MoO2I2* on I-precovered Mo(110), 5.3 I nm⁻², 1.12 nm² cell
functional: r2SCAN+rVV10//rev-vdW-DF2
remark: the same calculation in rev-vdW-DF2 missed its lab check on clean surfaces; the layer rearranges into a higher form than its reference, and a lower one may exist; it may split as it lands
weakening of adsorption relative to the clean surface (positive if weaker): 3.30 eV

ZnMgO2 (Pmc2_1, #26), Li_i, an ordered alloy
functional: DD-RSH-CAM
remark: a lower state may be missing; this method missed its lab check
maximum stable charge state: 1 e
lowest charge state that is stable: 0.00 e

reaction Hf(CH3O)(MeCp)2(NH2)* → Hf(MeCp)2(NH2)* + CH3O* on Hf/N-terminated HfN(100)
functional: rev-vdW-DF2
remark: this method puts whole depositions too far uphill
reaction energy with each species adsorbed separately: 0.40 eV

CH3CH2CH2N(CH3)CH3 adsorbed on θ-CuAl2(101) (Al/Cu-terminated)
functional: optB88-vdW//rev-vdW-DF2
remark: the same calculation in rev-vdW-DF2 missed its lab check on binding energies
harmonic Gibbs free energy of adsorption at 10 Pa and 200 °C: 0.12 eV
harmonic Gibbs free energy of adsorption at 10 Pa and 300 °C: 0.39 eV
harmonic Gibbs free energy of adsorption at 10 Pa and 400 °C: 0.65 eV

reaction HCOOH* → HCO* + OH* on Ru(10-15) precovered with 1.2 dmpd per nm², 1.69 nm² cell, dmpd: 2,4-dimethylpentadienyl
functional: rev-vdW-DF2
C–O distance in the transition state, breaking bond: 2.10 Å
rigid-slab imaginary frequency at the first-order saddle point, given as a positive number: 166 cm-1
net Bader charge on the adsorbate in the activated complex: -0.77 e
zero-point energy correction to the forward activation energy: -0.08 eV

amorphous In-Ga oxide (In:Ga = 1:2), O atom (bonded to 2 In and 1 Ga; 3.49 Å from the defect) at an O vacancy holding two H (charge 0; as two H on metals; the missing O was bonded to 2 Ga; nearest metals Ga at 1.7 Å, Ga at 1.9 Å, Ga at 2.6 Å, In at 3.4 Å and In at 3.5 Å)
functional: LAK on r2SCAN geometries
remark: such values missed their lab check; a learned potential made the glass; includes a lasting rearrangement of the glass
oxygen-17 quadrupolar coupling C_Q: 3.48 MHz

diamond-cubic Ge (Fd-3m), P on Ge's site next to Sb on Ge's site, net spin 1 μB at charge +1 and 0 μB at charge 0
functional: HISS
remark: one charge is never the lowest (negative U); it has rearranged away from the named sites; the pair isn't bound at some charges; one vibration describes it poorly; such values missed their lab check
Huang–Rhys factor on the q = +1 potential energy surface, starting from the q = 0 structure: 41
effective phonon frequency ħΩ for charge state +1 in the +1/0 configuration coordinate diagram: 19 meV
effective phonon frequency ħΩ for charge state 0 in the +1/0 configuration coordinate diagram: 19 meV

clean m-HfO2(001), F atom (bonded to Hf of the surface) of reacted F2 (split into 2 × F (on Hf)), coverage 0.95 per nm²
functional: HSE06 ΔSCF on r2SCAN+rVV10 geometries
remark: not checked against measurements; the surface is metastable, as it has a lower form; other products may be lower
BE(F 1s) − BE(F 1s, F bonded to F in F2 gas): -6.90 eV

one argon atom introduced into the amorphous TiSi structure, mean over cells, most stable site half filled in equilibrium with ideal Ar gas
functional: PBEsol on rescaled r2SCAN geometries
remark: not checked against measurements; a site's energy may be too low, if the glass itself settled; a most stable site has a host atom moved to another place, and a lower one may have been missed; a learned potential made the glass
log₁₀ P (gas pressure P in bar) at 25 °C: 80.9
log₁₀ P (gas pressure P in bar) at 100 °C: 66.0
log₁₀ P (gas pressure P in bar) at 400 °C: 39.5

hydroxylated β-Ga2O3(010), with 5.8 terminal OH and 5.8 bridging OH per nm², reaction O-H* + ZrCp(NMe2)3 → O-Zr(C5H5)(NMe2)2* + HNMe2 (first ligand exchange), 1.37 nm² cell
functional: r2SCAN+rVV10
transition-state interatomic distance of the H–N bond made in the reaction: 1.43 Å
transition-state interatomic distance of the Zr–O bond made in the reaction: 2.38 Å
transition-state interatomic distance of the O–H bond broken in the reaction: 1.11 Å
transition-state interatomic distance of the Zr–N bond broken in the reaction: 2.25 Å
νi(TS), lower bound: 325 cm-1

superlattice built from repeated rutile TiO2/HfO2 (101) bilayers, 3 and 1 cation planes in turn, stress-free, space group P21/c, the ideal rutile cell's axes, single domain at 0 K and fixed strain
functional: r2SCAN+rVV10 with PBEsol's Born charges and ε∞
remark: this method missed its lab check; the rutile cell can't hold a distortion that may lower it; functionals disagree on whether it's polar; undoped rutile TiO2 comes out much too soft
lowest principal value of the static dielectric constant κ: 92.4
intermediate principal static dielectric constant: 294
largest eigenvalue of the static dielectric tensor: 465

wurtzite AlN (P63mc), Tc on Al's site, charge -1, spin 5/2, about C3v symmetry, nucleus: Tc with 4 N at 2.14 to 2.15 Å, part of the defect and with the most spin
functional: hybrid DFT (HSE06)
remark: not checked against measurements
e²qQ/h of ⁹⁹Tc: 1.96 MHz
EFG asymmetry (Vxx − Vyy)/Vzz: 0.00

one Xe atom on free-standing graphene with a six-atom hole (one ring), at the transition state for passing through
functional: HSE06-D3(BJ) on r2SCAN+rVV10 geometries
maximum magnitude of an atomic moment opposed to the main moment, PAW-sphere integrated: 0.57 μ_B
μ_max (PAW sphere): 0.57 μ_B

amorphous In-Ga-Zn oxide (In:Ga:Zn = 10:1:1), O atom (bonded to 3 In and 1 Zn; 2.80 Å from the defect) at an O vacancy holding two H (charge +2; as one H on metal and a hydroxyl; the missing O was bonded to 3 In and 1 Ga; nearest metals Ga at 1.8 Å, In at 2.2 Å, In at 2.5 Å, In at 2.8 Å and In at 3.6 Å)
functional: DFT (r2SCAN)
remark: not checked against measurements; a learned potential made the glass; includes a lasting rearrangement of the glass; without the cell's charged background, about 0.2 eV higher per unit of positive charge; with the core hole its sign may differ
initial-state O 1s core-level binding energy shift relative to the O average in the defect-free film: 0.69 eV
initial-state O 1s core-level binding energy shift relative to the same atom in the defect-free structure: 0.22 eV

H interstitial near where SiO2 meets the (1-100) face of GaN, 0.1 Å into the amorphous SiO2 from interface 1, bonded to 1 N at charge +1, bonded to 1 N at charge -1
functional: DFT (r2SCAN)
remark: one site in one model; the H stays a proton, with its electrons on the stack's own atoms; its depth differs with its charge; the same calculation in HSE06 missed its lab check
+1/0 trap level above the GaN valence band edge: 2.28 eV

a-InGaZnO (In:Ga:Zn = 3:2:1), O atom (bonded to 2 In and 2 Ga; 3.33 Å from the defect) at an O vacancy (charge +2; the missing O was bonded to 1 In, 2 Ga and 1 Zn; nearest metals In at 2.3 Å, Zn at 2.4 Å, Ga at 2.6 Å, Ga at 2.7 Å and Ga at 3.1 Å)
functional: DFT (r2SCAN)
remark: not checked against measurements; a learned potential made the glass; without the cell's charged background, about 0.2 eV higher per unit of positive charge; with the core hole its sign may differ
initial-state O 1s core-level binding energy shift relative to the O average in the defect-free film: 0.38 eV
initial-state O 1s core-level binding energy shift relative to the same atom in the defect-free structure: -0.08 eV